Simulation summary

| formula | space group | case | theory | remark | on-site spring constant k_min of lithium in the most compliant direction [eV/Å²] | Li self-force constant in the principal direction of intermediate stiffness [eV/Å²] | largest eigenvalue of the on-site force-constant matrix of Li [eV/Å²] |
|---|---|---|---|---|---|---|---|
| beta-Si3N4 | P63/m | interstitial Li, charge +1 | hybrid DFT (HSE06) | rough, as an atom is too loosely held to be harmonic | 0.6 | 2.1 | 2.1 |
| wurtzite GaN | P63mc | interstitial Li, charge +1 | DFT-PBEsol | - | 5.7 | 8.6 | 8.6 |
| diamond-cubic germanium | Fd3̄m, cubic | substitutional Li (LiGe), charge -1, 2 unpaired electrons | DFT (r2SCAN) | rough, as its electronic state depends on the k-points; rough, as an atom is too loosely held to be harmonic | 4.1 | 4.1 | 5.5 |